Computed values

With r²SCAN+SOC, we obtain for the (112̄0) surface of trigonal Zr₂S in P3̄m1, No. 164 (film thickness 10.6 Å) a work function Φ of 3.3 eV. Calculations on a (001)-cut slab of AgHf (ca. 13 Å thick) with r²SCAN yield a work function Φ of 4.4 eV. Calculations on the (101̄0) surface of hexagonal Ga₆Au₃Sr₂ in P6̄2m, No. 189 (film thickness 13.6 Å) with HSE yield a work function Φ of 3.3 eV. With r²SCAN, we obtain for the (1 0 0) surface of tetragonal NiMnYGe₂ in I4̄m2, No. 119 (film thickness 8.0 Å) a work function Φ of 4.1 eV. Calculations on the (1 1 0) surface of cubic CoIrSc₂ in Fm3̄m, No. 225 (film thickness 6.7 Å) with HSE (remark: doubtful) yield a work function Φ of 4.1 eV. With LDA, we obtain for the (0 0 1) surface of orthorhombic ZnLa₂Ca in Immm, No. 71 (film thickness 6.1 Å) a work function Φ of 2.8 eV. Calculations on the (1 0 0) surface of orthorhombic NiScSi₃ in Cmmm, No. 65 (film thickness 5.7 Å) with r²SCAN yield a work function Φ of 4.7 eV. With r²SCAN, we obtain for the (110) surface of Y2CuGa in Fm-3m (4.9 Å film) (remark: doubtful) a work function Φ of 3.5 eV.